the gas-phase reaction AlH2(OSiMe3) → AlH2 + OSiMe3
functional: a collision-limit estimate on r2SCAN-D4//PBE0-D3(BJ)
remark: not checked against measurements
log10 of the upper limit to the high-pressure-limit rate constant (s⁻¹) at 200 °C: -41.3
log10 of the upper limit to the high-pressure-limit rate constant (s⁻¹) at 300 °C: -30.9
log10 of the upper limit to the high-pressure-limit rate constant (s⁻¹) at 400 °C: -23.7

gas-phase reaction Mg(NCO)2 → Mg(NCO) + NCO
functional: a collision-limit estimate on PBE0-D3(BJ)
remark: not checked against measurements
log10 of the upper limit to the high-pressure-limit rate constant (s⁻¹) at 200 °C: -30.5
log10 of the upper limit to the high-pressure-limit rate constant (s⁻¹) at 300 °C: -21.9
log10 of the upper limit to the high-pressure-limit rate constant (s⁻¹) at 400 °C: -15.9

gas-phase reaction BHBr2 → BHBr + Br
functional: a collision-limit estimate on ωB97M(2)//PBE0-D3(BJ)
remark: not checked against measurements
log10 of the upper limit to the high-pressure-limit rate constant (s⁻¹) at 200 °C: -30.8
log10 of the upper limit to the high-pressure-limit rate constant (s⁻¹) at 300 °C: -22.5
log10 of the upper limit to the high-pressure-limit rate constant (s⁻¹) at 400 °C: -16.7

gas-phase reaction InH2(NEtMe) → InH2 + NEtMe
functional: a collision-limit estimate on r2SCAN-D4//PBE0-D3(BJ)
remark: not checked against measurements
log10 of the upper limit to the high-pressure-limit rate constant (s⁻¹) at 200 °C: -7.7
log10 of the upper limit to the high-pressure-limit rate constant (s⁻¹) at 300 °C: -3.1
log10 of the upper limit to the high-pressure-limit rate constant (s⁻¹) at 400 °C: 0.1

gas-phase reaction MoCl5(NHMe) → MoCl5 + NHMe
functional: a collision-limit estimate on ωB97M-V//PBE0-D3(BJ)
remark: not checked against measurements; unsure, as CCSD(T) disagrees
log10 of the upper limit to the high-pressure-limit rate constant (s⁻¹) at 200 °C: 5.8
log10 of the upper limit to the high-pressure-limit rate constant (s⁻¹) at 300 °C: 8.1
log10 of the upper limit to the high-pressure-limit rate constant (s⁻¹) at 400 °C: 9.7

gas-phase reaction [AlCl2(NEt2)]2 → 2 AlCl2(NEt2)
functional: a collision-limit estimate on ωB97M(2)//PBE0-D3(BJ)
remark: not checked against measurements
log10 of the upper limit to the high-pressure-limit rate constant (s⁻¹) at 200 °C: -9.0
log10 of the upper limit to the high-pressure-limit rate constant (s⁻¹) at 300 °C: -3.8
log10 of the upper limit to the high-pressure-limit rate constant (s⁻¹) at 400 °C: -0.2

gas-phase reaction BBr3(NHMe2) → BBr3 + HNMe2
functional: a collision-limit estimate on r2SCAN-D4//PBE0-D3(BJ)
remark: not checked against measurements
log10 of the upper limit to the high-pressure-limit rate constant (s⁻¹) at 200 °C: 4.2
log10 of the upper limit to the high-pressure-limit rate constant (s⁻¹) at 300 °C: 6.8
log10 of the upper limit to the high-pressure-limit rate constant (s⁻¹) at 400 °C: 8.6

the gas-phase reaction Zr(NMe2)(OMe)3 → Zr(NMe2)(OMe)2 + OMe
functional: a collision-limit estimate on CCSD(T)//PBE0-D3(BJ)
remark: not checked against measurements
log10 of the upper limit to the high-pressure-limit rate constant (s⁻¹) at 200 °C: -33.1
log10 of the upper limit to the high-pressure-limit rate constant (s⁻¹) at 300 °C: -24.0
log10 of the upper limit to the high-pressure-limit rate constant (s⁻¹) at 400 °C: -17.6

gas-phase reaction ZnH(OMe) → Zn(OMe) + H
functional: a collision-limit estimate on ωB97M-V//PBE0-D3(BJ)
remark: not checked against measurements
log10 of the upper limit to the high-pressure-limit rate constant (s⁻¹) at 200 °C: -21.2
log10 of the upper limit to the high-pressure-limit rate constant (s⁻¹) at 300 °C: -14.6
log10 of the upper limit to the high-pressure-limit rate constant (s⁻¹) at 400 °C: -9.9

gas-phase reaction AsMe2(OH) → AsMe2 + OH
functional: a collision-limit estimate on ωB97M-V//PBE0-D3(BJ)
remark: not checked against measurements
log10 of the upper limit to the high-pressure-limit rate constant (s⁻¹) at 200 °C: -20.8
log10 of the upper limit to the high-pressure-limit rate constant (s⁻¹) at 300 °C: -14.1
log10 of the upper limit to the high-pressure-limit rate constant (s⁻¹) at 400 °C: -9.4

gas-phase reaction ZnMe(OEt) → ZnMe + OEt
functional: a collision-limit estimate on PBE0-D3(BJ)
remark: not checked against measurements
log10 of the upper limit to the high-pressure-limit rate constant (s⁻¹) at 200 °C: -19.6
log10 of the upper limit to the high-pressure-limit rate constant (s⁻¹) at 300 °C: -13.0
log10 of the upper limit to the high-pressure-limit rate constant (s⁻¹) at 400 °C: -8.3

gas-phase reaction HfI(NMe2)3 → HfI(NMe2)2 + NMe2
functional: a collision-limit estimate on CCSD(T)//PBE0-D3(BJ)
remark: not checked against measurements
log10 of the upper limit to the high-pressure-limit rate constant (s⁻¹) at 200 °C: -25.3
log10 of the upper limit to the high-pressure-limit rate constant (s⁻¹) at 300 °C: -17.3
log10 of the upper limit to the high-pressure-limit rate constant (s⁻¹) at 400 °C: -11.7

gas-phase reaction W(vinyl)F5 → WF5 + vinyl
functional: a collision-limit estimate on ωB97M(2)//PBE0-D3(BJ)
remark: not checked against measurements
log10 of the upper limit to the high-pressure-limit rate constant (s⁻¹) at 200 °C: -6.7
log10 of the upper limit to the high-pressure-limit rate constant (s⁻¹) at 300 °C: -2.2
log10 of the upper limit to the high-pressure-limit rate constant (s⁻¹) at 400 °C: 1.1

gas-phase reaction Ti(NMe2)(OMe)3 → Ti(OMe)3 + NMe2
functional: a collision-limit estimate on ωB97M-V//PBE0-D3(BJ)
remark: not checked against measurements; unsure, as CCSD(T) disagrees
log10 of the upper limit to the high-pressure-limit rate constant (s⁻¹) at 200 °C: -9.3
log10 of the upper limit to the high-pressure-limit rate constant (s⁻¹) at 300 °C: -3.9
log10 of the upper limit to the high-pressure-limit rate constant (s⁻¹) at 400 °C: -0.2

gas-phase reaction NbCl5(PH3) → NbCl5 + PH3
functional: a collision-limit estimate on r2SCAN-D4//PBE0-D3(BJ)
remark: not checked against measurements
log10 of the upper limit to the high-pressure-limit rate constant (s⁻¹) at 200 °C: 11.9
log10 of the upper limit to the high-pressure-limit rate constant (s⁻¹) at 300 °C: 12.9

gas-phase reaction FeCpMe(CO)2 → FeMe(CO)2 + Cp
functional: a collision-limit estimate on CCSD(T)//PBE0-D3(BJ)
remark: not checked against measurements; a ground state's spin is unsure; a large T1 diagnostic
log10 of the upper limit to the high-pressure-limit rate constant (s⁻¹) at 200 °C: -25.4
log10 of the upper limit to the high-pressure-limit rate constant (s⁻¹) at 300 °C: -17.0
log10 of the upper limit to the high-pressure-limit rate constant (s⁻¹) at 400 °C: -11.1

gas-phase reaction GaH2Br → GaH2 + Br
functional: a collision-limit estimate on ωB97M(2)//PBE0-D3(BJ)
remark: not checked against measurements
log10 of the upper limit to the high-pressure-limit rate constant (s⁻¹) at 200 °C: -26.7
log10 of the upper limit to the high-pressure-limit rate constant (s⁻¹) at 300 °C: -19.2
log10 of the upper limit to the high-pressure-limit rate constant (s⁻¹) at 400 °C: -14.0

the gas-phase reaction WF5(OiPr) → WF5 + OiPr
functional: a collision-limit estimate on ωB97M(2)//PBE0-D3(BJ)
remark: not checked against measurements
log10 of the upper limit to the high-pressure-limit rate constant (s⁻¹) at 200 °C: -24.0
log10 of the upper limit to the high-pressure-limit rate constant (s⁻¹) at 300 °C: -16.3
log10 of the upper limit to the high-pressure-limit rate constant (s⁻¹) at 400 °C: -10.9

the gas-phase reaction Mg(acac)2(OH2) → Mg(acac)2 + H2O, acac: acetylacetonato
functional: a collision-limit estimate on PBE0-D3(BJ)
remark: not checked against measurements; at the collision or kT/h limit
log10 of the upper limit to the high-pressure-limit rate constant (s⁻¹) at 400 °C: 13.1

gas-phase reaction [CaF2]2 → 2 CaF2
functional: a collision-limit estimate on PBE0-D3(BJ)
remark: not checked against measurements
log10 of the upper limit to the high-pressure-limit rate constant (s⁻¹) at 200 °C: -9.9
log10 of the upper limit to the high-pressure-limit rate constant (s⁻¹) at 300 °C: -5.0
log10 of the upper limit to the high-pressure-limit rate constant (s⁻¹) at 400 °C: -1.6

gas-phase reaction Si(OMe)4 → Si(OMe)3 + OMe
functional: a collision-limit estimate on PBE0-D3(BJ)
remark: not checked against measurements
log10 of the upper limit to the high-pressure-limit rate constant (s⁻¹) at 200 °C: -34.0
log10 of the upper limit to the high-pressure-limit rate constant (s⁻¹) at 300 °C: -24.7
log10 of the upper limit to the high-pressure-limit rate constant (s⁻¹) at 400 °C: -18.1

the gas-phase reaction LaH3 → LaH2 + H
functional: a collision-limit estimate on r2SCAN-D4//PBE0-D3(BJ)
remark: not checked against measurements
log10 of the upper limit to the high-pressure-limit rate constant (s⁻¹) at 200 °C: -14.7
log10 of the upper limit to the high-pressure-limit rate constant (s⁻¹) at 300 °C: -9.3
log10 of the upper limit to the high-pressure-limit rate constant (s⁻¹) at 400 °C: -5.5

gas-phase reaction AlMe3(thf) → AlMe3 + THF, thf: tetrahydrofuran
functional: a collision-limit estimate on ωB97M-V//PBE0-D3(BJ)
remark: not checked against measurements
log10 of the upper limit to the high-pressure-limit rate constant (s⁻¹) at 200 °C: 8.1
log10 of the upper limit to the high-pressure-limit rate constant (s⁻¹) at 300 °C: 9.8
log10 of the upper limit to the high-pressure-limit rate constant (s⁻¹) at 400 °C: 11.0

gas-phase reaction Ge(iBu)Cl3 → GeCl3 + iBu
functional: a collision-limit estimate on r2SCAN-D4//PBE0-D3(BJ)
remark: not checked against measurements
log10 of the upper limit to the high-pressure-limit rate constant (s⁻¹) at 200 °C: -12.0
log10 of the upper limit to the high-pressure-limit rate constant (s⁻¹) at 300 °C: -6.3
log10 of the upper limit to the high-pressure-limit rate constant (s⁻¹) at 400 °C: -2.4